orthorhombic As1 S3 Sc1 in Pnma
functional: r2SCAN+rVV10
energy above hull: 48 meV/atom
cohesive energy: 4.45 eV/atom
density: 3.23 g/cm³

CaNiPt in Imma, (110) surface, ending in half a plane of NiPt over Ca
functional: r2SCAN
outer atoms move out from slab middle (Ni): -0.27 Å
outer atoms move out from slab middle (Pt): -0.20 Å

CuGa0.875B0.125Se2 in I-42d, random alloy
functional: r2SCAN
formation energy: -0.52 eV/atom

rhombohedral Au1 S2 Y1 in R-3m, substitutional Mg impurity at the Y site
functional: r2SCAN+rVV10 with HSE06 band edges
transition level above valence band (0/-1): 0.08 eV
transition level below conduction band (0/-1): 2.67 eV